Crystal  Space group  Case  Functional  Remark  Result
Mo(110) (clean)  -  band of the antisymmetric deformation of CH3 bonded to C (one mode per cell) at the reacting site before the step Et* + H* → C2H6 (earlier: C2H6 dissociates at a bond to H), cell area 1.1 nm²  rev-vdW-DF2  such values missed their lab check in r2SCAN+rVV10  band position (harmonic approximation) 1301 1/cm
ZnS in the flat-layer P6_3/mmc-type hexagonal structure (planarity imposed), 25% of cation sites occupied by Ca  -  zero pressure, one Zn₃₆Ca₁₂S₄₈ SQS  HSE06 on r2SCAN+rVV10 geometries  this method missed its lab check  calculated E_g (counting any defect levels) 2.83 eV
hydroxylated MgO(111) with 13.1 bridging OH per nm²  -  reaction OH* + CF3COOH → O2CCF3* + H2O (surface group's replacement), 0.91 nm² surface cell  RPBE//r2SCAN+rVV10  not checked against measurements; a barrierless path may exist; a higher saddle may lie on the way; a lower path may exist; the saddle covers only a later part of the step; the saddle covers only part of the step; the saddle may be that of another motion  backward barrier, largest climb from a minimum to a saddle 0.52 eV
perovskite SrTiO₃/SrZrO₃ (110) superlattice  -  2/2 superlattice, fully relaxed, space group Pc, pseudocubic axes with a ≤ b  DFT-LDA  not checked against measurements; omits the quantum motion that keeps real SrTiO3 non-polar  mean polar off-centring of titanium along the a axis 0.008 angstrom; average Ti polar off-centering along b 0.008 angstrom; site-averaged Ti polar displacement δ_c 0.138 angstrom
the aqueous cleavage of the Si-N bond of SiF3-N(CH3)2 (a cluster model of SiCN) by HF with H3O⁺  -  3 further explicit waters, etchant at 1 mol/L, its parts already together, an alternative to the lowest path found, associative path  LC-ωPBE-D3(BJ)/SMD//B3LYP-D4  this method missed its lab check; ωB97M-V's Si-N barriers are far below those from measured etch rates  Δ‡G at 25 °C (greatest increase from the reactants or any preceding local minimum) 74.0 kJ/mol
RuSi  Pm-3m  I migration by the interstitial mechanism, at rest I takes a site of Si and pushes that atom out, under 1 bar of I2, as if the solution stayed dilute and no compound formed  RPBE + harmonic transition-state theory on rescaled r2SCAN geometries and vibrations  not checked against measurements; the small cell strains the interstitial, raising its energy; the small cell strains the saddle, raising its energy; one saddle of the network is mostly a move of host atoms, with an assumed prefactor  log10 permeability in atoms/(m·s) at 100 °C -162.6; log10 permeability in atoms/(m·s) at 400 °C -82.4; log10 permeability in atoms/(m·s) at 800 °C -45.2
ScAl  Pm3̄m  Sb diffusion by exchange with a vacancy, substitutional on the Al site, paired with V_Al  optB86b-vdW on r2SCAN geometries  not checked against measurements  impurity–vacancy binding energy (positive if attractive) 0.35 eV
clean Ge(001)-(2×1) apart from the reaction site  -  reaction AsHC(CH3)3* → AsH* + H* + CH2C(CH3)2(g) (β-hydride elimination; the group's β H atom goes to a surface Ge atom that is two bonds from its site) at the two atoms of one dimer (Ge-AsHC(CH3)3 and Ge-H), 2.56 nm² surface cell  transition-state theory on rev-vdW-DF2//r2SCAN+rVV10  not checked against measurements; a lower path may exist  log k (base 10, s⁻¹), 300 °C -4.6; log k (base 10, s⁻¹), 400 °C -2.0; log k (base 10, s⁻¹), 500 °C 0.0